DFT results

H loss from cyclo[C(CCH2)CCHCHCH]* to the surface, giving cyclo[C(CCH)CCHCHCH]* + H*, on Ni/Si-terminated NiSi(111); harmonic transition-state theory on RPBE//rev-vdW-DF2; log10(k1/s⁻¹), forward step, T = 200 °C 5.3; log10(k1/s⁻¹), forward step, T = 300 °C 6.8; log10(k1/s⁻¹), forward step, T = 400 °C 7.9; log10 of the reverse reaction rate per site in s⁻¹ at unit coverages and 300 °C 1.4
reaction Ti(CH3)Cl3* + SiH3* → Ti(CH3)Cl2* + SiH3Cl* on Si-terminated C49-TiSi2(021) (axes a < c < b); harmonic transition-state theory on rev-vdW-DF2 (remark: this method missed its lab check on barriers; the barrier may be too low, as DFT didn't follow the whole path; DFT didn't follow the whole path); log10(kf/s⁻¹) at 200 °C, per site at unit coverages -0.3; log10(kf/s⁻¹) at 300 °C, per site at unit coverages 1.6; log10(kf/s⁻¹) at 400 °C, per site at unit coverages 2.9